Computed values

| Crystal | Symmetry | Case | Functional | Remark | Result |
|---|---|---|---|---|---|
| trigonal CsLiAgF6 | P-31c, #163 | - | mBEEF | doubtful: the average over energy may be far from the value at the Fermi level itself, and can even change the other way | density of states within about 0.4 eV of the Fermi energy 0.605 states/eV per atom |
| monoclinic WTiSSe3 | C2/m, #12 | at 1 GPa | r2SCAN+D3(BJ) | - | density of states within about 0.4 eV of the Fermi energy 0.499 states/eV per atom |
| tetragonal Hf4Mn2Ir4NiPtAl4 | I-42m, #121 | - | HSE06 | - | density of states within about 0.4 eV of the Fermi energy 0.222 states/eV per atom |
| monoclinic MnV5B8 | C2, #5 | -1.5% biaxial strain in the (100) plane, other dimensions held | HSE06 | - | density of states within about 0.4 eV of the Fermi energy 0.235 states/eV per atom; spin polarization near EF -0.37 % |
| monoclinic Pb4Si7C | Pm, #6 | on the lattice of Sn4Si7C | optB88-vdW | - | density of states within about 0.4 eV of the Fermi energy 0.214 states/eV per atom |
| Rh6MnCuGa8 | I4/mmm | - | PBEsol | - | density of states within about 0.4 eV of the Fermi energy 0.419 states/eV per atom; spin polarization near EF -5.11 %; largest local magnetic moment (spin contribution) 2.321 μB |
| trigonal Mo2CrRuN4 | P-3m1, #164 | P-3m1 order with 9% unlike pairs | optB86b-vdW | - | density of states within about 0.4 eV of the Fermi energy 0.710 states/eV per atom |
| monoclinic Ru6Al5Ga3 | Pm, #6 | on the lattice of Co6Al5Ga3 | HSE06 | - | density of states within about 0.4 eV of the Fermi energy 0.279 states/eV per atom |
| HfCo6Ge6 | P6/mmm | -0.8% biaxial strain in the (10-10) plane | r2SCAN+rVV10 | - | density of states within about 0.4 eV of the Fermi energy 0.556 states/eV per atom |
| rhombohedral Ag3CuBr8 | R-3m, #166 | at 1 GPa | r²SCAN | - | density of states within about 0.4 eV of the Fermi energy 0.838 states/eV per atom |
| CrRu2MgZn | Pmmn | +0.75% biaxial strain in the (100) plane | HSEsol | - | density of states within about 0.4 eV of the Fermi energy 0.310 states/eV per atom; strain-induced change in total energy 0.994 meV per atom; mean in-plane normal stress in the tension-positive convention 1.445 GPa |
| Fe2CoPd8 | C2/m | - | PBEsol | - | density of states within about 0.4 eV of the Fermi energy 0.898 states/eV per atom; spin polarization near EF -41.90 %; largest local magnetic moment (spin contribution) 3.141 μB |
| rhombohedral Mo6Al7 | R-3m, #166 | - | AM05 | - | density of states within about 0.4 eV of the Fermi energy 0.572 states/eV per atom |
| monoclinic FeCoPd4Ni5 | Cm, #8 | -1.5% biaxial strain in the (001) plane | PBEsol | - | density of states within about 0.4 eV of the Fermi energy 1.121 states/eV per atom; spin polarization near EF -55.22 %; largest local magnetic moment (spin contribution) 2.902 μB; strain-induced change in total energy 5.483 meV per atom; mean in-plane normal stress in the tension-positive convention -4.899 GPa |
| orthorhombic Nb2WMoSe8 | Pmm2, #25 | +1.5% uniaxial strain along [100] | GFN1-xTB (tight binding) | doubtful: it relaxed to a cell whose proportions differ from the given one's by over 8% | density of states within about 0.4 eV of the Fermi energy 0.569 states/eV per atom; strain-induced change in total energy 1.442 meV per atom; uniaxial stress (tension positive) 1.537 GPa |
| orthorhombic dicobalt nitride (Co2N) | Pbcn, #60 | - | LDA | - | density of states within about 0.4 eV of the Fermi energy 1.029 states/eV per atom |
| Fe2Ru9Cu | P4/mmm | - | v2-sregTM | - | density of states within about 0.4 eV of the Fermi energy 1.095 states/eV per atom; spin polarization near EF -2.70 %; largest local magnetic moment (spin contribution) 1.720 μB |
| monoclinic Zr8Co2N | C2/m, #12 | -1.2% uniaxial strain along [010] | vdW-DF | doubtful: the average over energy may be far from the value at the Fermi level itself, and can even change the other way | density of states within about 0.4 eV of the Fermi energy 0.945 states/eV per atom |
| hexagonal MnGa2Al6 | P-62m, #189 | P-62m order with 67% unlike pairs | r²SCAN | not the ground state; doubtful | density of states within about 0.4 eV of the Fermi energy 0.391 states/eV per atom; configurational energy relative to the ordered P-62m structure containing 0% unlike pairs 94.44 meV per atom |
| Ni2Pd4Au3In3 | P3m1 | - | LDA | - | density of states within about 0.4 eV of the Fermi energy 0.591 states/eV per atom |
| tetragonal Pd4CuAgSn2 | P4/nmm, #129 | at 4 GPa | r²SCAN | - | density of states within about 0.4 eV of the Fermi energy 0.371 states/eV per atom |
| hexagonal Zr5CdPb3 | P6_3/mcm, #193 | +1% biaxial strain in the (0001) plane, other dimensions held | PBEsol | - | density of states within about 0.4 eV of the Fermi energy 0.769 states/eV per atom; strain-induced change in total energy 3.218 meV per atom; mean in-plane normal stress in the tension-positive convention 2.676 GPa |
| tetragonal Nb3WFe2 | P4/mmm, #123 | spins alternating (110) planes | vdW-DF-cx | - | density of states within about 0.4 eV of the Fermi energy 0.998 states/eV per atom; largest local magnetic moment (spin contribution) 1.022 μB |
| Mo2CoPtAl8 | R3 | -4.5% biaxial strain in the (10-10) plane | MVS | - | density of states within about 0.4 eV of the Fermi energy 0.345 states/eV per atom |